Simulation summary

Formula & Space group & System & Functional & Remark & Result \\
\hline
diamond(100)-(2×1), with one H on each dimer atom, after replacing 7.9 H per nm² by F & - & surface unit cell of 1.01 nm² & r2SCAN+rVV10 & - & mean net atomic charge (Bader) of added F with 1 C neighbours -0.68 e; r(F-C), average bond length for added F atoms bonded to 1 C 1.383 Å \\
aqueous cleavage of the Si-O bond of Si(OH)3-OCH3 (a cluster model of deposited SiO2) by water (helped by H3PO4) & - & extra explicit waters: 3, etchant: 1 M, mechanism: associative & r2SCAN-D4/SMD//B3LYP-D4 & this method missed its lab check; the change with temperature is unreliable & lg(k/s⁻¹) per bond from Eyring theory at 80 °C and c(etchant) = 1 mol/L 2.6; lg(k/s⁻¹) per bond from Eyring theory at 160 °C and c(etchant) = 1 mol/L 2.4 \\
rhombohedral lanthanum aluminate & R-3c & complex formed by a H interstitial defect and a Hf-on-Al substitution, most stable geometry for each charge state & r²SCAN & rough, as the host's stress is far from linear; the supercell may bias an open shell's anisotropy; not checked against measurements & lowest principal value of the elastic dipole tensor for q = +1, E$_{F}$ = E$_{VBM}$ (positive = expansive) 18.6 eV; intermediate principal value of the elastic dipole tensor (positive = expansive) for charge state +1, Fermi level at the VBM 23.4 eV; elastic dipole tensor, max. principal value (q = +1, E$_{F}$ at VBM, > 0 for expansion) 31.4 eV \\
amorphous multicomponent oxide with In, Ga and Zn cations in a mole ratio of 3:1:1 & - & Ga atom (neighbours O at 1.81, 1.83, 1.89 and 1.91 Å; nearest metal Ga at 2.63 Å; 2.86 Å from the defect) at an O vacancy (charge +2; the missing O was bonded to 2 In, 1 Ga and 1 Zn; nearest metals Zn at 2.3 Å, In at 2.5 Å, In at 2.7 Å, Ga at 2.9 Å and In at 3.1 Å) & r²SCAN & not checked against measurements; a learned potential made the glass; without the cell's charged background, about 0.2 eV higher per unit of positive charge; with the core hole its sign may differ & Ga 1s binding energy shift without final-state effects, relative to the Ga average in the defect-free film 0.23 eV; initial-state ΔBE(Ga 1s) vs. the same atom without the defect 0.49 eV \\
a free-standing (001) film of 6 cation layers cut from monoclinic (P21/c) Hf0.5Zr0.5O2 & - & Hf and Zr in alternate planes, 2×1 cell, bare, doped with 2 Lu for Hf and 1 O vacancy per 53 Å² cell, dopants in the outermost cation layer at the face with the lower vacuum level before doping & LDA on r2SCAN+rVV10 geometries & not checked against measurements & solution energy of Lu taking up bixbyite Lu$_{2}$O$_{3}$ and giving off monoclinic HfO$_{2}$ -0.241 eV per Lu; change in vacuum level difference upon doping (initially higher-E$_{vac}$ face minus initially lower-E$_{vac}$ face) 0.39 eV \\
diamond cubic Si & Fd-3m & interstitial Rh, charge +1, spin 1, about Td symmetry, nucleus: Si with 4 Si at 2.35 Å, 5.93 Å from the atom with the most spin, mean of 12 alike & HSE06 & the isotropic part lacks core polarization & A$_{iso}$(²⁹Si) -0.82 MHz; ²⁹Si anisotropic hyperfine parameter b (with A∥ = a + 2b) -0.37 MHz \\
amorphous Ga-Zn-O with Ga:Zn = 1:1 & - & Ga atom (bonded to 4 O at 1.79 to 1.89 Å), undefected host, quenched structure no. 3 & HSE06 on r2SCAN geometries & such values missed their lab check; a learned potential made the glass & C_Q(⁷¹Ga) -12.5 MHz \\
bare Co(0001) & - & surface Co atom (bonded to 9 Co, and to 2 C of the adsorbate; 0.1 Å above the adsorbate-free surface's top heavy atom) beside intact adsorbed CoCp2, coverage 1.19 per nm² & r2SCAN ΔSCF on r2SCAN+rVV10 geometries & its lab check passed, but had no case like this; partly dissociated, with a bond stretched by over 18%; its calibration, in a metal, may not carry over; at best metastable, as a reacted form is lower; about the mean of a spin-split line & binding energy of the Co 2p3/2 photoemission line (zero at the Fermi level, calibrated using one measured line) 778.29 eV \\
alpha-alumina & - & S-on-O substitution, charge +1, spin 1/2, about C2 symmetry, nucleus: O with 4 Al at 1.87 to 2.07 Å, 2.69 Å from the atom with the most spin, mean of 2 alike & HSE06 & this charge is never the stable one & local p-channel spin population (PAW-sphere projection) 0.070 electrons \\
V_Si near the interface of SiO$_{2}$ on polar 4H-SiC surfaces (interface model 3) & - & depth 5.8 Å in 4H-SiC from interface 1, Si-face (0001) 4H-SiC/SiO$_{2}$, 4-fold C-coordinated site & HSE06 & one site in one model; the defect moves or rebonds away from this site & net spin magnetic moment in charge state 0 2 μB; shortest C···C separation across the vacancy, charge state 0 1.54 Å; maximum on-site spin moment from Hirshfeld partitioning, on C, charge state 0 0.48 μB \\
protonolysis reaction TiCl$_{4}$ + CH$_{3}$C(O)OH → Ti(CH$_{3}$C(O)O)Cl$_{3}$ + HCl in the gas phase & - & - & ωB97X-D3(BJ) & - & Ti-O distance (new bond, first product) 1.99 Å; BO_Mayer(Ti–O) of the new bond in product 1 1.22; Hirshfeld charge q(Ti) in the first product 0.47 e; newly formed H–Cl bond distance in product 2 1.28 Å; Mayer bond order between the newly bonded H and Cl atoms in the second product 0.99 \\
ordered Hf$_{0.5}$Zr$_{0.5}$O$_{2}$ & Cmmm & Mn interstitial defect, best-case growth conditions for incorporation, μ_Mn = 0 eV with the elemental standard state as zero & r2SCAN with HSE06 band edges & a lower state may be missing; not checked against measurements & ΔE$_{f}$(q = +3) with the Fermi energy at the VBM -7.93 eV; ΔE$_{f}$(q = +2) with the Fermi energy at the VBM -5.09 eV; ΔE$_{f}$(q = +1) with the Fermi energy at the VBM -1.30 eV; ΔE$_{f}$(q = 0) with the Fermi energy at the VBM 3.40 eV; ΔE$_{f}$(q = -1) with the Fermi energy at the VBM 8.13 eV; ΔE$_{f}$(q = -2) with the Fermi energy at the VBM 13.01 eV \\
an N dangling bond (backed by two Si) near the interface of Si3N4 on Si(001) & - & 3.0 Å into the amorphous Si3N4 from interface 1, total charge 0, reaction: N-H + H′2 → N-H′ + HH′ & r²SCAN & one path at one site in one model; the products have a lower arrangement; only H's modes are counted; not checked against measurements & ZPE correction to E$_{a}$,fwd with ordinary hydrogen (protium) -0.016 eV; zero-point energy of the transition state minus that of the reactant state, with deuterium -0.011 eV; zero-point correction to the reverse barrier with hydrogen -0.056 eV; ZPE correction to the reverse activation energy (D) -0.040 eV; ZPE correction to the reaction energy (H) 0.040 eV; reaction-energy shift from zero-point motion for ²H 0.029 eV \\
vacancy-compensated Sr-doped Hf$_{0.75}$Zr$_{0.25}$O$_{2}$ in the antipolar Pbca structure, 3.12% Sr on cation sites, 1.56% V_O on O sites & - & zero pressure, one Hf$_{23}$Zr$_{8}$SrO$_{63}$ SQS & r²SCAN & not checked against measurements & total energy relative to the ferroelectric orthorhombic phase (Pca21) -17.0 meV per formula unit \\
zinc blende indium phosphide & - & complex formed by a vacancy on the In sublattice and a Si-on-In substitution, charge -1, spin 1/2, about C1 symmetry, nucleus: Si with 4 P at 2.24 to 2.33 Å, part of the defect, 4.98 Å from the atom with the most spin & HSE06 & - & atomic spin population (Voronoi partitioning) 0.000 electrons \\
bare (110) surface of rutile TiO$_{2}$ & - & surface Ti atom (bonded to 5 O, and to C of the adsorbate; 0.9 Å below the adsorbate-free surface's top heavy atom) beside the adsorbed product of the step AlMe3 → AlMe2* + Me*, 0.87 nm⁻² coverage & HSE06 ΔSCF on r2SCAN+rVV10 geometries & its lab check passed, but had no case like this; its calibration, in a metal, may not carry over; the product may have lower forms; less sure, as electrons probably drifted into a level that the hole pulls down; less sure for a transition metal in a compound & Ti 2p3/2 BE (vs. E$_{vac}$ of the adsorbate-free surface, one-point calibration to experiment) 463.51 eV \\